DFT results

C<sub>22</sub>H<sub>15</sub>F<sub>2</sub>O<sub>6</sub>P (space group P1) was studied in HSE06+D3(BJ) (remark: doubtful: it includes the strain energy of another functional's geometry), where its formation energy equals -0.4 eV/atom.
CGa<sub>2</sub>NY<sub>6</sub> (space group P4/mmm) was studied in LDA (remark: doubtful: it includes the strain energy of another functional's geometry), where its formation energy equals -0.8 eV/atom.
the copper indium gallium oxide CuIn<sub>4</sub>GaO<sub>8</sub> (space group F-43m) was studied in r2SCAN, where its formation energy equals -1.6 eV/atom.
Within TM, Ti3WRu3Co (space group P4mm) (remark: doubtful: it includes the strain energy of another functional's geometry) is found to have a formation energy of -0.5 eV/atom.
Within LDA, tungsten diarsenide (WAs<sub>2</sub>) (space group I4/mcm) (remark: doubtful: it includes the strain energy of another functional's geometry) is found to have a formation energy of 0.1 eV/atom.
the hafnium tin oxide Hf<sub>2</sub>SnO (space group Cc) was studied in optB86b-vdW (remark: doubtful: it includes the strain energy of another functional's geometry), where its formation energy equals -1.5 eV/atom.
the hafnium zirconium vanadium nitride HfZrVN<sub>2</sub> (space group Cm) was studied in r2SCAN, where its formation energy equals -1.6 eV/atom.
the potassium tantalum niobium oxide K<sub>2</sub>TaNbO<sub>6</sub> (space group P4/mmm) was studied in RPA@r2SCAN, where its formation energy equals -2.8 eV/atom.
Within PET-OMat-S (machine-learned potential), Ti<sub>2</sub>MnFe intermetallic (space group Pm-3m) is found to have a formation energy of -0.4 eV/atom.
V<sub>2</sub>WMn<sub>2</sub> intermetallic (space group R-3m) was studied in HSE06, where its formation energy equals 0.7 eV/atom.
Pd2AlSn (space group P21/c) was studied in PET-MAD-S 1.6 (machine-learned potential), where its formation energy equals -0.6 eV/atom.
Within SCAN+rVV10, LiVIrAl intermetallic (space group F-43m) is found to have a formation energy of -0.8 eV/atom.